At the DFT-r2SCAN level, Mn1 Pt1 in Pmma shows a net magnetization of 0.0 Bohr magnetons per atom.

At the WC level, Ag1 Br4 I2 Na2 Y1 in P1 shows a volume of 33 Å^3/atom.

At the DFT-HSE06 level, Al1 As2 Ga4 N3 in Imm2 shows a calculated bandgap of 0.0 eV.

At the HSE12s+SOC level, Ag3 Al2 La1 in P6/mmm shows a near-Fermi-level density of states (DOS, window half-width ≈ 0.2 eV) of 0.512 states/eV per atom.

According to DFT-r2SCAN, As2 La3 O1 in Immm has a density of 6.359 g/cm^3, a mean NN distance of 2.858 angstrom, a unit cell dimension a of 4.109 angstrom, a cell length b of 5.991 angstrom, a unit-cell parameter c of 12.36 angstrom and an average distance from the O site to its 6 nearest neighbors of 2.827 angstrom.

At the HSE03+SOC level, Au1 Li1 O4 Sr2 in P4/mmm shows an elastic constant C13 of 30.21 GPa, an elastic constant C33 of 167.1 GPa, an elastic constant C44 of 36.61 GPa, a Hill-averaged Poisson ratio of 0.288, a polycrystalline longitudinal sound velocity of 4.891 km s⁻¹ and a polycrystalline transverse sound velocity of 2.671 km s⁻¹.

According to DFT-r2SCAN, Ag4 Al2 Cu1 Zn1 in Cmmm (constrained to the Pd4ZnCuAl2 lattice) (remark: without LO-TO splitting) has a highest optical phonon frequency at Γ of 313 cm⁻¹.

At the PBEsol+SOC level, Fr2 I5 Nb1 Se1 in I4mm shows a calculated direct gap Eg,dir of 0.527 eV.

According to DFT-r2SCAN, Li2 Mn1 Se4 Sn1 in I-4 (biaxially strained by +3% in the (001) plane, cell otherwise fixed) has a frequency of the highest optical mode at Γ in the computed cell of 307.6 cm⁻¹, a largest local magnetic moment (spin contribution) of 4.453 μ_B, a strain energy per atom of 9.145 meV/atom and an average of the two in-plane principal stresses (tension taken as positive) of 1.796 GPa.

At the Stillinger-Weber (force field) level, zinc blende CdSe in F-43m (uniaxially strained by -0.8% along [111]) shows a strain energy per atom of 0.488 meV/atom and a σ (uniaxial, tension positive) of -0.705 GPa.

According to DFT-r2SCAN, Ni2 P2 Sc1 in I4/mmm has a room-temperature resistivity of 17 μΩ cm.

At the MACE-MPA-0 (machine-learned potential) level, K4OBrI in I4mm shows a wavenumber of the lowest-lying optical phonon at the Brillouin zone centre (negative if imaginary) of 44.96 cm⁻¹.

According to DFT-r2SCAN, Nb5Mo3 in P4/mmm (-1% biaxial strain in the (100) plane) has a calculated bandgap of 0.0 eV.

At the DFT-PBEsol level, O6 Se1 Te1 in R-3 (uniaxially strained by +1.2% along [0001]) (remark: doubtful) shows a static k value of 20.

According to DFT-HSE06, ordered In0.5Al0.5N in R3m (biaxially strained by +1.6% in the (10-10) plane, cell otherwise fixed) has a calculated direct gap Eg,dir of 1.742 eV. Experiment gives In0.5Al0.5N (alloy, wurtzite, P63mc) an optical gap of 2.56 eV (film, sputtered on sapphire, degenerate n-type 10^20-10^21 cm-3, Burstein-Moss shifted).

According to MS-PBEl, O4 Si1 Ti1 in I-4m2 (remark: doubtful) has a hole conductivity effective mass (directional harmonic mean) of 3.866 m_0.

According to DFT-PBEsol, Ta4 W3 in I4/mmm has a volume of 17 Å^3/atom.

According to DFT-r2SCAN, Ag1 Au3 Br3 I1 in Cm (remark: without LO-TO splitting) has a highest optical phonon frequency at Γ of 227 cm⁻¹.

According to DFT (LDA), Ag1 Al1 Ge1 S4 in I-4 has a formation energy of -0.7 eV atom⁻¹.

At the SevenNet-0 (machine-learned potential) level, Al2 Cu2 Ni1 Pt1 Ti2 in P-4m2 shows a formation energy of -0.6 eV atom⁻¹.

At the DFT-HSE06 level, Ga3AlNAs3 in Pm (+0.5% biaxial strain in the (001) plane) shows a volume of 19 Å^3/atom.

At the DFT-PBEsol level, Fe1 Ga1 Mn1 Pt1 in F-43m shows a wavenumber of the lowest-lying optical phonon at the Brillouin zone centre (negative if imaginary) of 170.7 cm⁻¹.

At the SevenNet-l3i5 (machine-learned potential) level, B2 Ta1 Ti1 in Amm2 shows a B0 of 226 GPa.

At the DFT-r2SCAN level, Ag1 Pd8 in I4/mmm shows a volume of 15 Å^3/atom.